First-principles data

crystal  space group  case  method  remark  result
F at an interstitial site in low-density amorphous InGaZnO₄, ρ = 4.75 g cm⁻³  -  fluoride site in the -1 state, F–cation distances 2.06 Å (Ga) and 2.18 Å (In), E_F at the CB edge, ref. ½F₂  DD-PBE0  a learned potential made the glass; not checked against measurements; one site in one model  charged-state formation energy (q = -1) -4.02 eV
overlayer of CH₃C on Si-terminated TaSi₂(10-12)  -  cell cross-section 1.53 nm^2  RPBE//rev-vdW-DF2  not checked against measurements  mean formation energy per adsorbate at 0.7 per nm², against CH₄(g) and H₂(g) 2.03 eV; mean formation energy per adsorbate at 2.6 per nm², against CH₄(g) and H₂(g) 2.08 eV; mean formation energy per adsorbate at 3.9 per nm², against CH₄(g) and H₂(g) 2.20 eV; mean formation energy per adsorbate at 4.6 per nm², against CH₄(g) and H₂(g) 2.32 eV; mean formation energy per adsorbate at 6.5 per nm², against CH₄(g) and H₂(g) 2.61 eV; mean formation energy per adsorbate at 9.2 per nm², against CH₄(g) and H₂(g) 3.00 eV
β-Ga₂O₃ film (C2/m phase, (010) orientation, free-standing, 3 cation layers)  -  hkl relative to a 12.2 Å × 3.0 Å × 5.8 Å cell, unpassivated  r²SCAN+rVV10  not checked against measurements; the film left that phase as it relaxed, and what it became depends on the search  mean cation Bader charge Q_B in cation layer 1 from the surface, averaged over the upper and lower faces 1.89 e; mean cation Bader charge Q_B in cation layer 2 from the surface, averaged over the upper and lower faces 1.92 e
H adatom on clean ZrN(100)  -  0.73 adsorbates per nm²  rev-vdW-DF2  -  shortest adsorbate–surface H–Zr distance 1.95 angstrom
α-quartz silicon dioxide  P3₂21  substitutional C impurity at the O site neighboring H at an interstitial site, minimum-energy configuration at every charge state  HSE06 hybrid DFT  not checked against measurements  hydrostatic strain-induced shift in formation energy for charge state q = -1 at ΔV/V = -1.5%, with E_F at the valence band maximum 42 meV; hydrostatic strain-induced shift in formation energy for charge state q = -1 at ΔV/V = +1.5%, with E_F at the valence band maximum -43 meV; formation energy at -2% (001) biaxial strain relative to the unstrained crystal, charge state -1, Fermi level at the valence band maximum 133 meV; formation energy at +2% (001) biaxial strain relative to the unstrained crystal, charge state -1, Fermi level at the valence band maximum -145 meV; formation enthalpy change of the defect in charge state -1 with uniaxial loading along [100] to -1% strain, preferred orientation, Fermi energy at the valence-band edge 23 meV; formation enthalpy change of the defect in charge state -1 with uniaxial loading along [100] to +1% strain, preferred orientation, Fermi energy at the valence-band edge -62 meV
gaseous SiI(NMe2)  -  name: (dimethylamido)iodosilicon  ωB97M-V without VV10//ωB97X-D3(BJ)  -  dipole moment 3.42 D
a single W adatom on Ru(0001) with Co in a quarter of its top layer  -  -  RPBE  the same calculation in r2SCAN+rVV10 missed its lab check on metal adatoms; the added element's arrangement is assumed  adsorption energy referenced to the isolated gas-phase atom (negative if bound) -6.354 eV
bare amorphous Al2O3  -  Al atom (in C2H6Al; bonded to 2 C, and to 2 O of the surface) of reacted AlMe2Cl (split into C2H6Al (on Al and O) and Cl (on Al)), coverage 0.90 per nm²  PBEsol ΔSCF on r²SCAN+rVV10 geometries  its lab check passed, but had no case like this; one small patch, and a learned potential made the glass; other products may be lower  Al 2p3/2 core-level shift with respect to the substrate line 0.08 eV
electron-attachment-induced fragmentation of vapor-phase CF₃COF into CF₂CFO⁻ and neutral F  -  parent molecule: trifluoroacetyl fluoride  ωB97M-V//ωB97X-D3(BJ)  not checked against measurements  thermodynamic energy threshold E_thr at 0 K 2.89 eV
fourth transition state in the aqueous cleavage of the Si-O bond of Si(OH)F2-OSi(OH)3 (a cluster model of SiO2) by HF2⁻  -  3 further explicit waters, etchant at 1 mol/L, associative path; at this point: Si-O breaks  B3LYP-D4/C-PCM  -  length of the Si–O bond to the leaving group 2.560 angstrom; magnitude of the unstable-mode frequency 37 cm⁻¹
gaseous MoO2Me⁺  -  singlet, cation of: methyldioxomolybdenum  ωB97X-D3(BJ)  -  distance between the central Mo atom and a coordinating O atom 1.640 angstrom; R_Mo–C 2.056 angstrom; narrowest C–Mo–O angle 103 degrees; largest angle subtended at Mo by C and O 104 degrees; θ_O-Mo-O 105 degrees
L12 Al₃Sc Σ5 (210)[001] STGB containing Mn substituted for Al  -  solute coverage 2.68 atoms/nm²  DFT-LDA  -  local magnetic moment on the Mn solute 2.27 Bohr magnetons
cubic Laves phase TaBe₂  -  r2SCAN-relaxed structure  r²SCAN+SOC  -  ρλ at constant λ 16.4 ×10⁻¹⁶ Ω m²
an O vacancy with added 2 H near the interface of amorphous Al2O3 on amorphous In3GaZn2O8  -  0.4 Å into the amorphous In3GaZn2O8 from interface 1  HSE06 hybrid DFT  one site in one model  net spin moment of the cell at charge +2 0.00 Bohr magnetons
h-boron nitride  P6₃/mmc  B vacancy, at the measured lattice, charge -1, spin 1, about D3h symmetry, nucleus: B with 3 N at 1.44 to 1.45 Å, 3.3 Å from the atom with the most spin, mean of 6 alike  HSE06 hybrid DFT  -  e²qQ/h for ¹¹B 3.73 MHz; η 0.03; atomic spin population (Voronoi partitioning) -0.001 electrons
antipolar Pbca phase of ZrO₂ with 3.12% cation-site Ga and 1.56% anion-site F substitution  -  zero pressure, one Zr₃₁GaO₆₃F SQS  DFT-LDA  not checked against measurements  energy relative to the polar orthorhombic Pca2_1 phase -8.4 meV per formula unit